r2SCAN meta-GGA run on Au6 Ta1 V1 in Cmmm finished: ρ = 17.13 g cm⁻³, average distance from each atom to its closest neighbor = 2.858 Å, lattice parameter a = 5.938 Å, unit-cell edge length b = 7.778 Å, c-axis lattice parameter = 5.933 Å, mean distance d_avg of the 12 nearest atoms from the Au site = 2.897 Å
SG4 run on Te1 Ti5 in Cmmm, at 16 GPa finished: calculated energy band gap = 0.00 eV